{"formula": "Ca4SeO3", "sg": "Pm-3m, cubic", "xc": "PET-OMAD-S (machine-learned potential)", "remark": "doubtful: the cell and its end members may not have kept one structure", "energy of mixing from CaO and CaSe in the Fm-3m structure [meV/atom]": 383.7}